Simulation summary

Q: What does DFT (r2SCAN) give for the thallium indium scandium oxide TlInSc2O4 in Cm, No. 8?
A: The energy of mixing from TlScO2 and InScO2 in the Ima2 structure is -6.669 meV/atom.

Task: estimate the AM05 result for the thallium indium scandium oxide Tl3InSc4O8 in Pm, No. 6 (remark: doubtful: it includes the strain energy of another functional's geometry).
Answer: energy of mixing from TlScO2 and InScO2 in the Ima2 structure -0.072 meV/atom